formula	symmetry	system	theory	remark	result
Pt(SO$_{4}$)$_{2}$	P$\bar{3}$, no. 147	-	optB86b-vdW	-	magnetic moment per atom 0.00 μB/atom
Hf$_{3}$Ti$_{2}$TaN$_{6}$	Cm, no. 8	-	isotropic Eliashberg theory in PBEsol	relaxed again into space group C2/m	isotropic Eliashberg T$_{c}$ 16.1 K
Li$_{4}$In$_{7}$AlGe$_{4}$Sb$_{4}$	R3m, no. 160	gap: HSE06, wavelength: 365, period: 100, width: 30, height: 100	r²SCAN+rVV10 with the gap of HSE06, with independent particles	-	real part of the film's complex refractive index at 365 nm 4.05; optical constant k of the film at 365 nm 2.60
Ag$_{3}$GaAl$_{5}$	P3m1, no. 156	spin-orbit: if heavy	anisotropic Eliashberg theory in r²SCAN	-	anisotropic Migdal–Eliashberg critical temperature T$_{c}$ (r²SCAN, SOC-corrected where applicable) 1.3 K
Be$_{2}$Ge$_{3}$O$_{8}$	C2/m, no. 12	temperature: 300	Boltzmann equation in PET-MAD, on a structure that the potential relaxed and DFT didn't	-	mean LTC at 300 K (phonon Boltzmann equation, machine-learned force field) 34.90 W m-1 K-1; κ$_{L}$ along the highest-κ$_{L}$ direction (BTE, MLIP, 300 K) 48.80 W m-1 K-1; phonon thermal conductivity κ$_{ph}$ in the direction where it is lowest, from the Boltzmann equation with an ML potential at 300 K 22.45 W m-1 K-1; max/min LTC anisotropy at 300 K (MLIP-BTE) 2.17; κ$_{L}$,avg (300 K, isotopically pure, BTE, MLIP) 36.62 W m-1 K-1; MLIP-predicted mean relative line width of the phonon modes at 300 K from the Peierls-Boltzmann equation 0.80 %
Na$_{2}$BaGaAlO$_{2}$N$_{2}$	P2/m, no. 10	-	DFT (LDA)	-	K$_{0}$ 101 GPa
Ti$_{3}$BeB$_{5}$	Cmcm, no. 63	-	DFT (r2SCAN)	-	volume 8.9 Å3/atom
HfGeCl$_{6}$	R3, no. 146	-	DFT (r2SCAN)	-	volume 28.7 Å3/atom
AgInS$_{2}$	R$\bar{3}$m, no. 166	-	r²SCAN+rVV10	-	magnetic moment per atom 0.00 μB/atom
BeB$_{2}$C$_{4}$	Cm, no. 8	-	hybrid DFT (HSE06)	-	calculated bandgap energy 0.40 eV
AuSbTe	C2/c	temperature: 300, bands: hse06, carriers: holes, doping: 19	r²SCAN's bands fitted to HSE06's (with spin-orbit coupling)	-	energy gap E$_{g}$ of the band structure used, at the HSE06+SOC level 0.40 eV
BaRe$_{2}$O$_{8}$	I$\bar{4}$, no. 82	-	hybrid DFT (HSE06)	-	calculated direct band gap 5.56 eV